Computed values

AlN, S-S pair (S(N)–S(N)), in its lowest form at each charge by HSE06 (remark: not checked against measurements) -> lowest diagonal component of the elastic dipole tensor in its principal axes, for charge state -1 and a Fermi level at the valence band edge (positive if it swells the crystal) 39.8 eV, second-largest principal value of the elastic dipole tensor P_ij at q = -1 with the Fermi level at the valence band edge (positive sign for expansion) 40.6 eV, most positive principal value of the elastic dipole tensor for charge state -1, Fermi level pinned at the VBM (positive for an expansive defect) 45.8 eV
ferroelectric orthorhombic HfO2, Mg-La pair (Mg(Hf)–La(Hf)), in its lowest form at each charge by HSE06 (remark: the pair may not be bound; not checked against measurements) -> lowest diagonal component of the elastic dipole tensor in its principal axes, for charge state -3 and a Fermi level at the valence band edge (positive if it swells the crystal) 13.1 eV, second-largest principal value of the elastic dipole tensor P_ij at q = -3 with the Fermi level at the valence band edge (positive sign for expansion) 24.6 eV, most positive principal value of the elastic dipole tensor for charge state -3, Fermi level pinned at the VBM (positive for an expansive defect) 31.6 eV
wurtzite GaN [P63mc], Ca on Ga's site next to Mg on Ga's site, in its lowest form at each charge by HSE06 (remark: not checked against measurements) -> lowest diagonal component of the elastic dipole tensor in its principal axes, for charge state -1 and a Fermi level at the valence band edge (positive if it swells the crystal) 14.4 eV, second-largest principal value of the elastic dipole tensor P_ij at q = -1 with the Fermi level at the valence band edge (positive sign for expansion) 18.7 eV, most positive principal value of the elastic dipole tensor for charge state -1, Fermi level pinned at the VBM (positive for an expansive defect) 18.7 eV
Si, Li-Au pair (Li(i)–Au(Si)), in its lowest form at each charge by r²SCAN (remark: the spin is unsure) -> lowest diagonal component of the elastic dipole tensor in its principal axes, for charge state +1 and a Fermi level at the valence band edge (positive if it swells the crystal) 5.6 eV, second-largest principal value of the elastic dipole tensor P_ij at q = +1 with the Fermi level at the valence band edge (positive sign for expansion) 5.6 eV, most positive principal value of the elastic dipole tensor for charge state +1, Fermi level pinned at the VBM (positive for an expansive defect) 6.2 eV
Si2N2O [Cmc21], Sc on Si's site, in its lowest form at each charge by DD-r2SCAN (remark: not checked against measurements) -> lowest diagonal component of the elastic dipole tensor in its principal axes, for charge state -1 and a Fermi level at the valence band edge (positive if it swells the crystal) 7.9 eV, second-largest principal value of the elastic dipole tensor P_ij at q = -1 with the Fermi level at the valence band edge (positive sign for expansion) 15.0 eV, most positive principal value of the elastic dipole tensor for charge state -1, Fermi level pinned at the VBM (positive for an expansive defect) 20.3 eV